Crystal, Case, Method, Remark, Result
glassy Ga2O3, "O atom (bonded to 3 Ga; 2.68 Å from the defect) (the lower in coupling of 2 such) at an O vacancy holding one H (charge -1; as H on metal; the missing O was bonded to 3 Ga; nearest metals Ga at 1.6 Å, Ga at 1.6 Å, Ga at 2.1 Å, Ga at 3.3 Å and Ga at 3.4 Å)", HSE06 on r²SCAN geometries, "such values missed their lab check; a learned potential made the glass; metals trap two of the electrons, and in HSE06 such forms are almost never as stable as charge +1", ¹⁷O quadrupolar coupling constant C_Q 4.71 MHz
amorphous InGaZnO4 with a low mass density of 5.53 g cm⁻³, "O atom (bonded to 1 Ga and 2 Zn; 2.78 Å from the defect) at an O vacancy (charge 0; the missing O was bonded to 1 In and 2 Ga; nearest metals Ga at 1.5 Å, In at 1.7 Å, Ga at 2.5 Å, Zn at 3.3 Å and In at 3.4 Å)", r²SCAN, such values missed their lab check; a learned potential made the glass, ¹⁷O quadrupolar coupling constant C_Q 5.19 MHz; electric-field-gradient (EFG) asymmetry η 0.29
amorphous indium gallium zinc oxide with an atomic ratio of In:Ga:Zn = 2:1:1, "O atom (bonded to 3 In; 2.93 Å from the defect) at an O vacancy holding one H (charge -1; as H on metal; the missing O was bonded to 3 In and 1 Zn; nearest metals In at 2.0 Å, In at 2.1 Å, Zn at 2.3 Å, In at 2.5 Å and Zn at 3.3 Å)", LAK on r²SCAN geometries, "such values missed their lab check; a learned potential made the glass; it may ionize in a larger cell; metals trap two of the electrons, and in HSE06 such forms are almost never as stable as charge +1; includes a lasting rearrangement of the glass", ¹⁷O quadrupolar coupling constant C_Q 4.08 MHz
In-Ga-O in the amorphous phase (In:Ga at. ratio 3:1), "O atom (bonded to 4 In; 3.62 Å from the defect) at an O vacancy (charge +2; the missing O was bonded to 3 In and 1 Ga; nearest metals In at 2.2 Å, Ga at 2.3 Å, In at 2.3 Å, In at 2.8 Å and Ga at 3.1 Å)", LAK on r²SCAN geometries, "such values missed their lab check; a learned potential made the glass; the sign means little, as η is near 1", ¹⁷O quadrupolar coupling constant C_Q -2.25 MHz
amorphous indium gallium zinc oxide with an atomic ratio of In:Ga:Zn = 1:1:4, "O atom (bonded to 1 In, 1 Ga and 1 Zn; 3.73 Å from the defect) at an O vacancy holding two H (charge +2; as one H on metal and a hydroxyl; the missing O was bonded to 1 Ga and 2 Zn; nearest metals Ga at 1.8 Å, Zn at 1.9 Å, Zn at 2.9 Å, Ga at 3.3 Å and Zn at 3.4 Å)", HSE06 on r²SCAN geometries, such values missed their lab check; a learned potential made the glass, ¹⁷O quadrupolar coupling constant C_Q 5.32 MHz
amorphous indium gallium zinc oxide with an atomic ratio of In:Ga:Zn = 5:1:3, "O atom (bonded to 3 In; 3.03 Å from the defect) at an O vacancy holding one H (charge +1; as H on metal; the missing O was bonded to 3 In and 1 Zn; nearest metals In at 2.0 Å, In at 2.4 Å, In at 2.5 Å, Zn at 2.9 Å and In at 3.4 Å)", HSE06 on r²SCAN geometries, such values missed their lab check; a learned potential made the glass; the structure isn't a minimum in HSE06, ¹⁷O quadrupolar coupling constant C_Q 4.99 MHz
amorphous indium gallium zinc oxide with an atomic ratio of In:Ga:Zn = 10:1:1, "O atom (bonded to 3 In and 1 Ga; 3.79 Å from the defect) at an O vacancy holding one H (charge -1; as H on metal; the missing O was bonded to 4 In; nearest metals In at 1.7 Å, In at 1.9 Å, In at 2.2 Å, In at 3.1 Å and In at 3.7 Å)", HSE06 on r²SCAN geometries, "such values missed their lab check; a learned potential made the glass; it may ionize in a larger cell; metals trap two of the electrons, and in HSE06 such forms are almost never as stable as charge +1", ¹⁷O quadrupolar coupling constant C_Q -2.08 MHz
In-Zn-O in the amorphous phase (In:Zn at. ratio 1:3), "O atom (bonded to 1 In and 3 Zn; 2.51 Å from the defect) at an O vacancy holding two H (charge 0; as two H on metals; the missing O was bonded to 3 In and 1 Zn; nearest metals In at 2.1 Å, Zn at 2.1 Å, In at 2.2 Å, In at 2.6 Å and Zn at 2.9 Å)", LAK on r²SCAN geometries, such values missed their lab check; a learned potential made the glass, ¹⁷O quadrupolar coupling constant C_Q 3.75 MHz
In-Zn-O in the amorphous phase (In:Zn at. ratio 1:1), "O atom (bonded to 3 In and 1 Zn; 2.80 Å from the defect) at an O vacancy (charge 0; the missing O was bonded to 2 In and 2 Zn; nearest metals Zn at 1.6 Å, In at 2.0 Å, Zn at 2.1 Å, In at 2.3 Å and Zn at 3.4 Å)", HSE06 on r²SCAN geometries, such values missed their lab check; a learned potential made the glass; it may ionize in a larger cell, ¹⁷O quadrupolar coupling constant C_Q -2.77 MHz
amorphous indium gallium zinc oxide with an atomic ratio of In:Ga:Zn = 2:1:3, "O atom (bonded to 2 In and 2 Zn at 1.94 to 2.25 Å), pristine, quenched model 1", LAK on r²SCAN geometries, such values missed their lab check; a learned potential made the glass, ¹⁷O quadrupolar coupling constant C_Q 2.50 MHz
amorphous indium gallium zinc oxide with an atomic ratio of In:Ga:Zn = 2:2:1, "O atom (bonded to 1 In, 1 Ga and 2 Zn; to 1 Ga and 2 Zn without the defect; 3.06 Å from the defect) at interstitial H (charge +1; as a hydroxyl; nearest metals Zn at 2.3 Å, Zn at 2.5 Å, In at 2.7 Å, Ga at 2.9 Å and Ga at 3.0 Å)", HSE06 on r²SCAN geometries, "such values missed their lab check; a learned potential made the glass; includes a lasting rearrangement of the glass; the sign means little, as η is near 1", ¹⁷O quadrupolar coupling constant C_Q 2.35 MHz
amorphous In-Ga-Zn oxide (In:Ga:Zn = 3:1:1), "O atom (bonded to 2 In, 1 Ga and 1 Zn; 2.79 Å from the defect) at an O vacancy holding one H (charge -1; as H on metal; the missing O was bonded to 2 In and 1 Zn; nearest metals In at 1.6 Å, In at 2.1 Å, In at 2.2 Å, Zn at 2.6 Å and Zn at 3.1 Å)", HSE06 on r²SCAN geometries, "such values missed their lab check; a learned potential made the glass; it may ionize in a larger cell; metals trap two of the electrons, and in HSE06 such forms are almost never as stable as charge +1", ¹⁷O quadrupolar coupling constant C_Q -2.20 MHz